According to r²SCAN + transition-state theory with r²SCAN vibrations, the iridium vacancy defect at the (011)-oriented surface of MnP-type IrSi terminated by silicon atoms (without reconstruction, thermodynamically most stable termination) (remark: this method missed its lab check on pure metals' adatoms; the perfect crystal would probably distort at 0 K; a lower path may exist; the crystal distorts easily, so it may depend on the cell) has a log₁₀(D⊥ / cm² s⁻¹) of the defect at 300 °C, perpendicular to [100] of -24.4.

According to r²SCAN, hydrogen at an interstitial site near the interface of nitrided SiO2 with the polar basal faces of 4H-SiC (1.9 Å into the amorphous SiO2 from interface 1, the Si face, (0001), of 4H-SiC against nitrided SiO2, bonded to 1 N at charge +1, bonded to 1 Si at charge -1, Fermi level at the VBM of 4H-SiC, against H2 molecules) (remark: one site in one model; not checked against measurements) has a formation energy of the defect with charge q = +1 of -1.05 eV, a formation energy of the defect with charge q = 0 of 2.12 eV and a formation energy of the defect with charge q = -1 of 2.62 eV.

At the rev-vdW-DF2//r²SCAN+rVV10 level, the etch step Cl(g) → Cl (on its neighbour Si), with the surface's Ge-Si (the named bond) parted (the first reaction of Cl• near the Ge-Si dimer bond of (*Si)2(*SiCl)GeCl; Ge in place of the reacting Si atom) on Si(100)-(2×1):Cl with one Cl on each dimer atom (simulation cell with a 1.18 nm² cross-section parallel to the surface) (remark: r2SCAN+rVV10 missed its lab check on barriers; another bond may react more easily; its electronic state is in doubt; semilocal DFT tends to lower or remove radicals' barriers; the etchant has already bound at the start; the path was followed in a higher electronic state; the saddle may be that of another motion; without the halogen atom's spin-orbit coupling) shows a transition state energy with respect to the separated reactants of -1.25 eV.

At the rev-vdW-DF2 level, the dissociation of adsorbed Ta(CH3O)2(NH3) to adsorbed Ta(CH3O)2 and NH3 on N-terminated ε-TaN(10-11) (remark: this method missed its lab check; the barrier may be too low, as DFT didn't follow the whole path) shows a barrier height from the adsorbed reactant to the transition state of 0.43 eV.

According to HSE06, the Sn_As defect in monoclinic diarsenic triselenide (space group No. 14) (site 4e (3 × Se, mean bond length 2.42 Å)) (remark: not checked against measurements) has a highest stable defect charge state of 1 e and a lowest value of q among the stable charge states of -1 e.

According to PBE0-D3(BJ)//ωB97X-D3(BJ), the dissociative attachment process e + SiCl2Br2 → Br⁻ + SiCl2Br in the gas phase (remark: not checked against measurements) has a thermochemical onset at 0 K of 0.52 eV.

According to r²SCAN+rVV10, monoclinic (P21/c) Hf0.5Zr0.5O2 with Al on 6.25% of the cation sites, Ce on 3.12% of the cation sites and compensating vacancies on 1.56% of the O sites (stress-free, one quasi-random Zr15Hf14Al2CeO63 cell) (remark: not checked against measurements) has an energy referenced to the polar Pca21 structure of -28.3 meV per formula unit.

At the PBEsol level, halite-type Al0.67Sc0.33N with lanthanum replacing 8.33% of the host cations (relaxed lattice parameters and positions (zero stress), one Al28Sc16La4N48 SQS, no configurational averaging) (remark: the same calculation in r2SCAN+rVV10 missed its lab check) shows a total energy relative to the wurtzite structure of 150.2 meV per formula unit.

At the r²SCAN level, Si substituting for B at an intrinsic stacking fault (ISF) on (111) in boron nitride (space group No. 216) (in the q = +1 charge state) shows a Bader charge of Si at the site nearest the fault plane of 3.22 e, a nearest-neighbour distance of Si at the site closest to the fault plane of 1.685 Å, a Bader charge of Si far from the fault of 3.22 e and a shortest interatomic distance to Si at a site far from the fault of 1.68 Å.

At the r²SCAN + Boltzmann transport with a constant mean free path level, C15 TaCr2 (r2SCAN-relaxed structure) (remark: not checked against measurements) shows a transverse ordinary magnetoresistance Δρ/ρ0 (three-axis mean, B × mean free path = 100 T·nm) of 0.36 %, a transverse ordinary magnetoresistance Δρ/ρ0 (three-axis mean, B × mean free path = 1000 T·nm) of 15 %, an orbital Δρ∥/ρ0 averaged over three axes at Bℓ = 100 T·nm of 0.17 % and an orbital Δρ∥/ρ0 averaged over three axes at Bℓ = 1000 T·nm of 7.8 %.

According to ωB97M-V//ωB97X-D3(BJ), O⁺ fragment ion production via e⁻ + HSO2 → S(O)H + O⁺ + 2e⁻ in the gas phase (remark: not checked against measurements) has a thermochemical onset at 0 K of 17.52 eV.

According to ωB97M-V//ωB97X-D3(BJ), the gas-phase dissociative electron attachment e⁻ + SnMeCl2 → SnCl2 + CH3⁻ (remark: not checked against measurements) has a thermochemical onset at 0 K of 0.92 eV.

According to RPBE ΔSCF on r²SCAN+rVV10 geometries, a C atom (in C5CrO5; bonded to O and Cr, and to 2 Ru and Al of the surface; one of 2 alike) of reacted Cr(CO)6 (split into C5CrO5 (on Al and Ru) and CO (on Al and Ru)) on clean RuAl(110) (1.00 nm⁻² coverage) (remark: its lab check passed, but had no case like this; other products may be lower) has a BE(C 1s) relative to the Fermi edge with single-line experimental calibration of 285.01 eV.

According to HSE06 on r²SCAN+rVV10 geometries, the 180° domain wall on the (10-10) plane in wurtzite Ga0.750Sc0.250N (zigzag IDB*, single disorder realization, 216 sites) (remark: not checked against measurements; the path didn't fully converge) has an average Peierls-type barrier for one-step motion of a flat domain wall of 382 mJ/m².

At the r²SCAN+rVV10//rev-vdW-DF2 level, TaBr5* + H* → TaBr4* + HBr* on Al-terminated Al3Ta(110) (remark: this method puts whole depositions too far uphill) shows a reaction energy for separately adsorbed reactants and products of 0.40 eV.

According to r²SCAN+rVV10, the etch step *RuBr + *Br → RuBr2(g) (the Ru is an adatom, and takes Br from the terrace) on Ru(0001) with 4.0 Br per nm² on its terrace (1.01 nm² cell) (remark: the open-shell product is less sure) has a ZPE correction to the reaction energy toward the non-interacting products of -0.03 eV.

At the CCSD(T)//ωB97X-D3(BJ) level, the gas-phase DI process e⁻ + Si(CF3)Cl2 → 2e⁻ + SiCl2⁺ + CF3 (remark: not checked against measurements) shows a thermochemical onset at 0 K of 11.32 eV.

At the HSE06 on r²SCAN geometries level, an In atom (neighbours O at 2.09, 2.11, 2.16, 2.18 and 2.27 Å; nearest metal Ga at 2.97 Å; 3.97 Å from the defect) at an O vacancy holding one H (charge 0; as H on metal; the missing O was bonded to 1 In, 1 Ga and 1 Zn; nearest metals In at 2.0 Å, Zn at 2.1 Å, Ga at 2.5 Å, Ga at 3.2 Å and Zn at 3.5 Å) in amorphous oxide with a metal composition of In:Ga:Zn = 1:2:1 (remark: a learned potential made the glass; this form is never the stable one in HSE06) shows an atomic s spin population ρs in the PAW sphere of -0.002 electrons, a p-electron spin moment of the atom within its PAW sphere of -0.002 electrons and an atomic d spin population ρd within the PAW radius of 0.000 electrons.

According to RPBE ΔSCF on r²SCAN+rVV10 geometries, a C atom (bonded to 3 H and Si; one of 3 alike) of intact adsorbed SiHMe3 on clean (001)-oriented C54 TiSi2 surface (0.64 nm⁻² coverage) (remark: not checked against measurements; the thin slab distorts; the surface is metastable, as it has a lower form; at best metastable, as a reacted form is lower; the hole is probably overscreened in this small cell) has a core-level C 1s binding-energy shift (relative to C bonded to 3 H and Si in gaseous SiHMe3, after adding the adsorbate-free surface's work function) of -1.21 eV.

At the r²SCAN+rVV10 level, acetone adsorbed on bare (110) face of tungsten (cell footprint 1.13 nm²) (remark: the adsorbed molecule has a nearly broken bond) shows a change in the cell's dipole moment on adsorption (positive if its positive end points outward) of 0.40 e Å, a ΔΦ_ads of -0.65 eV, a shift in the adsorption energy due to zero-point vibrations of 0.00 eV and a harmonic adsorption entropy at 250 °C and 1 bar of -201 J/(mol K).

At the collision-limit rate theory on PW6B95-D3(BJ)//ωB97X-D3(BJ) level, the ligand-exchange pathway from WO2Cl2 + BH3 to WH(O)2Cl + BH2Cl in the gas phase (remark: not checked against measurements; no saddle was found, and the real rate may be far lower) shows an upper bound on log10 k_HPL at 100 °C (k in cm³/molecule/s) of -12.2, an upper bound on log10 k_HPL at 200 °C (k in cm³/molecule/s) of -11.3, an upper bound on log10 k_HPL at 300 °C (k in cm³/molecule/s) of -10.8 and an upper bound on log10 k_HPL at 400 °C (k in cm³/molecule/s) of -10.4.

At the transition-state theory on optB88-vdW//r²SCAN+rVV10 level, the reaction O-H* + HfCp(NMe2)3 → O-Hf(NMe2)3* + CpH (HfCp(NMe2)3 = (cyclopentadienyl)tris(dimethylamido)hafnium) on amorphous SiO2 with 4.1 OH per 100 Å² of surface (1.45 nm² surface unit cell, gas-phase pressure of 10 Pa) (remark: r2SCAN+rVV10 missed its lab check on sticking probabilities; a lower path may exist; one patch of a glass that a learned potential made; the slab has a lower form; with estimated vibrations) shows a log10 of the surface reaction rate constant relative to the adsorbed state, k in s⁻¹, T = 250 °C of -2.9.

At the r²SCAN level, an O atom (bonded to 1 In and 2 Ga; 2.65 Å from the defect) at an O vacancy holding two H (charge +2; as one H on metal and a hydroxyl; the missing O was bonded to 3 Ga; nearest metals Ga at 1.8 Å, Ga at 2.4 Å, Ga at 2.8 Å, Ga at 2.9 Å and Ga at 3.1 Å) in amorphous oxide with a metal composition of In:Ga:Zn = 1:4:1 (remark: such values missed their lab check; a learned potential made the glass) shows an oxygen-17 quadrupolar coupling C_Q of 5.33 MHz and an EFG asymmetry parameter η of 0.13.

According to r²SCAN+rVV10//rev-vdW-DF2, SiI2(CH3)2 on Cu(111) (remark: the same calculation in rev-vdW-DF2 missed its lab check) has an Ead (negative = bound) of -0.99 eV and an E_form using CH4, SiH4, HI and H2 gases as references of -2.18 eV.

According to r²SCAN+rVV10, a T-phase (P42/nmc) Hf0.5Zr0.5O2 (101) film with 5 layers of metal ions and vacuum on both sides (hkl relative to a 3.6 Å × 3.6 Å × 5.2 Å cell, alternating Hf and Zr cation planes, each surface covered with 1 HCl per 45 Å² cell) (remark: not checked against measurements; sensitive to the arrangement of H; the k-mesh can miss a band edge) has a mean ionization potential (IP) of the top and bottom surfaces of 7.63 eV, an electron affinity referenced to the mean vacuum level of the two surfaces of 3.24 eV and a calculated electronic band gap (counting any surface states) of 4.40 eV.

At the r²SCAN (VASP) level, As substituting for C at the (0001) single Shockley-type stacking fault, (3,1) in Zhdanov notation, in carborundum (space group No. 186) (4H polytype, Zhdanov notation read towards the Si face, charge state +1) shows a Bader charge of As at the site nearest the fault plane of -1.9 e, a minimum As–Si separation for the site nearest the fault plane of 2.194 Å, an off-center displacement of As at the site closest to the fault plane of 0.02 Å, a Bader charge of As far from the fault of -1.9 e, a minimum As–Si distance far from the fault plane of 2.195 Å and an As off-site displacement (far from the fault plane) of 0.04 Å.

According to HSE06-D3(BJ)//r²SCAN+rVV10, the reaction O-[C4H12NSi]* + MoO2Cl2 → O-MoOCl2(O[C4H12NSi])* at a full inhibitor layer of bis(dimethylamino)dimethylsilane (bound by SiMe2(NMe2)2 + H* → SiC4H12N* + C2H7N; 2.0 per nm²) on amorphous TiO2 with 4.1 OH per 100 Å² of surface (cell footprint 1.46 nm²) (remark: not checked against measurements; one patch of a glass that a learned potential made) has an ETS relative to the separated reactants of -0.34 eV, an activation barrier relative to the adsorbed state of 0.94 eV and a reaction energy from the separated reactants to the adsorbed products of -1.19 eV.

According to r²SCAN+rVV10, a free-standing (01-11) film of 4 cation layers cut from hexagonal (P-3m1) La2O3 (indexed on a 3.9 × 3.9 × 6.1 Å cell, bare) (remark: not checked against measurements) has a surface energy per unit area (mean of both faces) of 0.93 J/m², an energy relative to the bulk hexagonal (P-3m1) phase of 395.6 meV per cation and a magnitude of the vacuum potential step across the slab of 0.00 eV.

At the r²SCAN+rVV10 level, a T-phase (P42/nmc) ZrO2 (110) film with 5 layers of metal ions and vacuum on both sides (pristine surface, fixed symmetry, indexed using lattice parameters 3.6, 3.6 and 5.2 Å) (remark: not checked against measurements; keeps its phase only while its symmetry is held) shows a mean effective coordination number CN_eff for cation plane 1 from the top surface and its counterpart from the bottom surface of 5.0, a mean effective coordination number CN_eff for cation plane 2 from the top surface and its counterpart from the bottom surface of 6.3 and a mean effective coordination number CN_eff for cation plane 3 from the top surface and its counterpart from the bottom surface of 6.3.

According to HSE06 at r²SCAN's lattice, Be on Ga's site next to C on O's site in β-Ga2O3 (space group C2/m) (charge +3, at a 6-fold site of Ga and a 4-fold site of O, C1 but nearly Cs symmetry) has an average C–O bond length over 2 bonds to the defect C of 1.279 Å and a d_min(Be–O) at the defect of 1.564 Å.

At the DD-RSH-CAM level, the P_i defect in gallium monoarsenide shows a shortest P–Ga separation, defect charge +1 of 2.22 Å, a shortest P–Ga separation, defect charge 0 of 2.28 Å and a shortest P–Ga separation, defect charge -1 of 2.23 Å.

According to LDA, Be-alloyed rock-salt MgO containing 4 Be in place of Mg per 16 formula units (one quasi-random cell, (001) film clamped to the lattice of NbN, space group P1, pseudocubic axes a ≤ b, single domain at 0 K and fixed strain) (remark: not checked against measurements; the rock-salt cell is far from its ideal form; r2SCAN+rVV10 missed a lab check of how strain shifts anatase's soft mode; r2SCAN+rVV10 misses the rise in permittivity seen in real (Be,Mg)O films) has an electric-field-induced polarisation at 1 MV/cm along the softer of the two film-normal directions of 0.75 μC cm⁻² and a dielectric energy storage density under 1 MV/cm perpendicular to the film for the softer field sign of 0.38 J/cm³.